Simulation summary

Calculations on NdPt3B (space group P4mm, tetragonal) with DFT (r2SCAN) yield a density ρ of 14.99 g/cm3, a signed distance to the hull of all other phases (positive above) of -41 meV per atom and a density of states at the Fermi level of 0.12 per eV per atom. With DFT (r2SCAN), we obtain for Ba2ZrTiO6 (space group Fm-3m, cubic) a density ρ of 6.16 g/cm3, a signed distance to the hull of all other phases (positive above) of 1 meV per atom and a cohesive energy per atom of 6.65 eV atom⁻¹.